{"compound": "Sc₃Se₄", "space_group": "No. 12", "method": "r2SCAN+rVV10", "incompressibility [GPa]": 61}
{"compound": "Tb2TeS2", "space_group": "Immm", "method": "r2SCAN+rVV10", "incompressibility [GPa]": 53}
{"compound": "CdZr(AsO₄)₂", "space_group": "No. 119", "method": "r2SCAN meta-GGA", "incompressibility [GPa]": 158}
{"compound": "BiSb₇Te₁₂", "space_group": "No. 12", "method": "r2SCAN meta-GGA", "incompressibility [GPa]": 22}
{"compound": "double perovskite strontium copper tellurate", "method": "r2SCAN meta-GGA", "incompressibility [GPa]": 133}
{"compound": "CsV₂Br₆", "space_group": "No. 162", "method": "r2SCAN+rVV10", "incompressibility [GPa]": 19}
{"compound": "Sr₈Hg₇BeS₁₆", "space_group": "No. 2", "method": "r2SCAN meta-GGA", "incompressibility [GPa]": 20}
{"compound": "BaDy2Te4", "space_group": "Pnma", "method": "r2SCAN meta-GGA", "incompressibility [GPa]": 43}